Simulation summary

compound & symmetry & case & functional & remark & result \\
\hline
Cu2MgSc & Fm-3m, no. 225 & - & HSE12s & - & average DOS within approximately ±0.4 eV of the Fermi level 0.555 states/eV per atom \\
Zn3GaAlN4 & Cc & neutral N vacancy (site 1 of 4), 36-atom cell & DFT-LDA & doubtful & cell spin magnetic moment 0.220 μ_B; maximum site-projected spin moment 0.038 μ_B \\
AgGaPt2 & P4/mmm, no. 123 & Ge substitutional on Ga (GeGa), site fraction 1/8 & HSE & - & energy of substitution 0.94 eV \\
Co2HfSi2 & I4/mmm, no. 139 & Ir substitutional on Co (IrCo), site fraction 1/10 & GGA-PBEsol & - & average DOS within approximately ±0.4 eV of the Fermi level 0.527 states/eV per atom \\
C2Hf2N3Zr3 & I4/mmm, no. 139 & (110) face, 9.2 Å thick film & HSEsol & - & E_vac − E_F 2.57 eV \\
CoCuSn4 & R-3m, no. 166 & - & SevenNet-l3i5 (machine-learned potential) & - & mean atomic volume 21.5 Å^3/atom \\
SSeSn & Pc, no. 7 & - & r2SCAN+D3(BJ) & - & ΔE_f -0.41 eV per atom \\
Ru5Rh & - & (100) film, about 12 Å thick ({10-11} on the underlying hexagonal axes), with Co for the outermost Ru & r²SCAN & - & magnetization M 0.31 Bohr magnetons per atom \\
Co5W & P-62m, no. 189 & Ta substitutional on W (TaW), site fraction 1/6 & MACE-MPA-0 (machine-learned potential) & - & energy of substitution -0.45 eV \\
vacancy-ordered double perovskite Cl6K2Ti & - & Sr substitutional on K (SrK), site fraction 1/8 & r2SCAN+D3(BJ) & - & cell spin magnetic moment 1 μ_B; maximum site-projected spin moment 0.235 μ_B \\
Al5Ba5P & P-6m2, no. 187 & neutral Ba monovacancy (VBa) (9-fold site), 44-atom supercell, elemental reference states & MS-PBEl & doubtful: it includes the strain energy of another functional's geometry & E_form 0.45 eV \\
IrNb4Ti4 & I4/mmm, no. 139 & (110) face, 13.6 Å thick film & PBEsol+DMFT & - & calculated band gap E_g 0.00 eV \\
Pb3Si2Zn & Pn-3m, no. 224 & - & rSCAN & doubtful: it includes the strain energy of another functional's geometry & energy relative to the composition-weighted average of Zn2Si and Pb2Si in their Fm-3m forms 151.1 meV per atom \\
MgAgCu2 & I4/mmm & (100) surface, 5.8 Å film & r²SCAN & - & γ_surf 1.17 J/m² \\
Al3NiPdPtZr3 & P-6, no. 174 & - & DFT-LDA & - & average DOS within approximately ±0.4 eV of the Fermi level 0.509 states/eV per atom \\
Pt3Se10Zr2 & C2/m, no. 12 & freestanding sheet, 2L & rVV10 & - & directionally averaged hole effective mass (harmonic mean) 0.950 m_e \\